DFT results

crystal  symmetry  system  functional  remark  result
solid C4H14N2Si2 (SMILES CN(C)N1[SiH2]CC[SiH2]1)  -  molecular crystal, space group P21/c, 4 formula units per primitive cell  r2SCAN+rVV10//rev-vdW-DF2  the same calculation in rev-vdW-DF2 missed its lab check on differences between like compounds  vibrationless sublimation energy Δ_subE at 0 K 76.1 kJ/mol; ΔH_sub(298 K) 71.4 kJ/mol
CoCp(CO)2 adsorbed on Ge(100)-(2×1), with one Cl on each dimer atom  -  molecularly adsorbed at 0.78 per nm²  HSE06-D3//r2SCAN+rVV10  not checked against measurements  E_slab+ads − E_slab − E_ads,free -0.46 eV
substitutional N at the O site in low-density amorphous InGaZnO4 (ρ = 5.24 g/cm³)  -  original O-site coordination: 1 Ga + 2 In at 1.87, 2.11 and 2.15 Å, respectively  HISS  a learned potential made the glass; not checked against measurements, and a related check on crystals missed; a single hole may be bound too weakly; one site in one model  donor ionization energy (+/0) 1.45 eV; charge-state transition level (0/-) under the CBM 1.68 eV; charge-state transition level (+/0) referenced to the VBM 2.00 eV; acceptor ionization energy (0/-) 1.76 eV
IrO(chd)* → IrO* + chd* on the Ir(111) surface  -  chd: 1,3-cyclohexadiene  r2SCAN+rVV10//rev-vdW-DF2  the same calculation in rev-vdW-DF2 missed its lab check  barrier height from the adsorbed reactant to the transition state 1.60 eV
La7Ni3  P63mc  r²SCAN geometry  r²SCAN  -  (ρ₀λ)_a, constant mean free path 36.7 ×10⁻¹⁶ Ω m²; product of bulk resistivity and electron mean free path for current along c, with constant mean free path 24.2 ×10⁻¹⁶ Ω m²; resistivity times electron mean free path (same λ for all states, from the directional mean of the conductivity) 31.3 ×10⁻¹⁶ Ω m²
amorphous In-Ga-Zn oxide (In:Ga:Zn = 2:1:2)  -  11 O atoms (those within 4 Å of the defect) at an O vacancy (charge 0; the missing O was bonded to 1 In, 1 Ga and 1 Zn; nearest metals Ga at 1.5 Å, Zn at 1.6 Å, In at 2.2 Å, Zn at 3.3 Å and Zn at 3.4 Å)  r²SCAN  not checked against measurements; a learned potential made the glass  site-averaged initial-state O 1s CLBE shift relative to the same sites without the defect 0.00 eV
O at an interstitial site in amorphous In-Ga oxide (In:Ga = 1:5 at. ratio)  -  at a site where it rests at charge 0 as a peroxide ion, with O bonded to Ga at 2.00 Å, Ga at 2.02 Å, and O bonded to Ga at 1.86 Å, In at 2.52 Å, Fermi level at the conduction band minimum, against ½O2  r²SCAN  a learned potential made the glass; not checked against measurements, and a related check on crystals missed; one site in one model  formation energy of the defect in the 0 charge state 0.85 eV; formation energy of the defect in the -2 charge state -1.31 eV
wurtzite AlN with La on 33.3% of the cation sites  -  (0001) film at +3% biaxial strain, one quasi-random Al32La16N48 cell, single domain  r2SCAN+rVV10  not checked against measurements  elastic stiffness constant C11 159 GPa; elastic stiffness constant C12 84 GPa; elastic stiffness constant C13 98 GPa; elastic stiffness constant C33 221 GPa; elastic stiffness constant C44 52 GPa
substitutional N at the O site in a-InGaZnO with In:Ga:Zn = 10:1:1  -  site average  HSE06  a learned potential made the glass; not checked against measurements, and a related check on crystals missed; the sites that gave a value needn't be typical  energy change on filling the oxygen vacancy from ½N2 (charge 0 before and -1 after, Fermi level at the conduction band edge, negative if favourable) 1.00 eV; energy change on filling the oxygen vacancy from ½N2 (charge +2 before and -1 after, Fermi level at the conduction band edge, negative if favourable) 1.31 eV
one Cu atom on free-standing pristine monolayer GaS  -  -  HSE06+rVV10 on r2SCAN+rVV10 geometries  not checked against measurements; may not be converged  out-of-plane migration barrier through the layer from the landing site 0.53 eV; through-plane migration barrier across the sheet from the deepest site 0.96 eV
zincblende silicon carbide  -  hydrogen interstitial, 3C polytype, charge 0, spin 1/2, about Cs symmetry, nucleus: C with 4 Si at 1.89 Å, 5.11 Å from the atom with the most spin  r2SCAN on HSE06 geometries  this charge is never the stable one; the cell is far too small for this state  atomic spin population (Voronoi partitioning) 0.003 electrons
Mo_3 on low-temperature (α) cristobalite SiO2(101), 4.9 Cl·nm⁻²  -  prior to any reaction with the substrate  r2SCAN+rVV10  this method missed its lab check; rests on an intact structure that is metastable against reacting with the surface; the flat form isn't level  energy of the heaped or upright form less the flat-lying form -0.05 eV
zincblende gallium phosphide  -  silicon dopant on a phosphorus site, q = -1, defect density 1×10²⁰ cm⁻³, without phonon-carrier scattering  r2SCAN + T-matrix and Boltzmann transport  this method missed its lab check on dopants that give free carriers  average phonon-defect scattering rate at 0.5 THz due to the mass difference only 1.6e-05 ns⁻¹; average phonon-defect scattering rate at 1 THz due to the mass difference only 0.00027 ns⁻¹; average phonon-defect scattering rate at 1.5 THz due to the mass difference only 0.0015 ns⁻¹; average phonon-defect scattering rate at 2 THz due to the mass difference only 0.0062 ns⁻¹; average phonon-defect scattering rate at 3 THz due to the mass difference only 0.061 ns⁻¹
hydroxylated monoclinic HfO2(-111), with 2.3 terminal OH and 2.3 bridging OH per nm²  -  reaction O-H* + AlCl3 → O-AlCl2* + HCl (first ligand exchange), 1.31 nm² supercell  r2SCAN+rVV10  other bonds change too; the saddle covers only part of the step; the saddle may be that of another motion; so low a frequency is only rough  lower bound on the imaginary frequency of the transition state 27 cm⁻¹
reaction Ru(cymene)(chd)* → Ru(cymene)* + chd* on Ru(0001) precovered with 0.6 cymene per nm²  -  1.59 nm² cell, chd: 1,3-cyclohexadiene, cymene: p-cymene  r2SCAN+rVV10//rev-vdW-DF2  the same calculation in rev-vdW-DF2 missed its lab check on clean surfaces' barriers; DFT didn't follow the whole path; the saddle is mainly another motion than the bond's breaking  barrier height from the adsorbed reactant to the transition state 3.98 eV; apparent activation energy relative to the gas-phase reactant 2.04 eV
the gas-phase reaction TiCl3(NEtMe) → TiCl2(NEtMe) + Cl  -  -  a collision-limit estimate on CCSD(T)//PBE0-D3(BJ)  not checked against measurements  log10(k∞,max/s⁻¹) at 200 °C -27.8; log10(k∞,max/s⁻¹) at 300 °C -19.9; log10(k∞,max/s⁻¹) at 400 °C -14.4
gas-phase reaction AsEt3 + H2O → AsEt2(OH) + C2H6  -  -  transition-state theory on r2SCAN-D4//PBE0-D3(BJ)  not checked against measurements; the barrier from the reactants' complex may be much higher  log10 of the pseudo-first-order rate constant in s⁻¹ at 100 Pa of co-reactant and 200 °C -23.4; log10 of the pseudo-first-order rate constant in s⁻¹ at 100 Pa of co-reactant and 300 °C -18.8; log10 of the pseudo-first-order rate constant in s⁻¹ at 100 Pa of co-reactant and 400 °C -15.5
clean Rh(111) surface  -  O atom (bonded to H and C, and to Rh of the surface) of intact adsorbed iPrOH, surface concentration Γ = 1.01 nm⁻²  PBEsol ΔSCF on r2SCAN+rVV10 geometries  not checked against measurements  core-level O 1s binding-energy shift (relative to O bonded to H and C in gaseous iPrOH, after adding the adsorbate-free surface's work function) -0.69 eV
the aqueous cleavage of the Si-O bond of Si(CH3)2(OSi(CH3)3)-OSi(CH3)3 by acid hydrolysis with H3O⁺  -  3 further explicit waters, etchant at 1 mol/L, direct path with no adduct  LC-ωPBE-D3(BJ)/SMD//B3LYP-D4  this method missed its lab check; the vibrations don't confirm a saddle; probably too high, as the hydronium must stay beside the bond  activation free energy at 25 °C (largest rise from the reactants or any earlier minimum) 91.2 kJ/mol; log10 of the Eyring rate constant per bond (s⁻¹) at 25 °C and 1 M etchant -3.2
amorphous mixed oxide of indium, gallium and zinc in the atomic proportions 3:2:1  -  O atom (neighbours Ga at 1.83 Å (which has 4 O), In at 2.10 Å (6 O), In at 2.20 Å (6 O)), pristine, quenched model 2  r²SCAN  not checked against measurements; a learned potential made the glass  initial-state O 1s core-level binding energy shift relative to the O average in the defect-free film -0.43 eV
reaction 3 Rh(C2H4)2Cp(g) + 2 Si2H6(g) → Rh3Si4(s) + 3 CpH(g) + 6 C2H4(g) + 9/2 H2(g)  -  -  ωB97M(2) with measured sublimation enthalpies and rev-vdW-DF2's formation energy of the solid  the same calculation in ωB97M-V missed its lab check  reaction enthalpy at 298 K -4.63 eV
Li2CdPb  F-43m  r²SCAN geometry  HSE06  the lattice has imaginary phonons at 295 K in one or more functionals  v_F (Fermi-surface average) 8.51 ×10⁵ m/s
hydrolysis of the Si–O bond in the SiO2 cluster model Si(OH)3-OSiH3 by H2O in aqueous solution  -  +2 explicit H2O, pure H2O, associative  ωB97M-V/C-PCM//B3LYP-D4  this method missed its lab check  free energy of the pre-reaction complex with respect to the isolated reactants at 25 °C 9.1 kJ/mol; relative Gibbs energy of TS1 (Si-O formation, 25 °C, separated reactants taken as zero) 53.6 kJ/mol; free energy of the adduct intermediate relative to the isolated reactants at 25 °C 53.6 kJ/mol; free energy of the second transition state (Si–O bond breaking and 3 hydrogen transfers) with respect to the isolated reactants at 25 °C 105.2 kJ/mol; G_rel of the product complex (25 °C, reference: infinitely separated reactants) 32.3 kJ/mol
α-alumina  R-3c  iron dopant on an aluminum site  DD-RSH-CAM  -  nearest-neighbor Fe-O distance (charge state +3) 1.85 Å; off-centre displacement of the Fe atom at charge +3 0.16 Å; nearest-neighbor Fe-O distance (charge state +2) 1.85 Å; off-centre displacement of the Fe atom at charge +2 0.19 Å; nearest-neighbor Fe-O distance (charge state +1) 1.86 Å; off-centre displacement of the Fe atom at charge +1 0.13 Å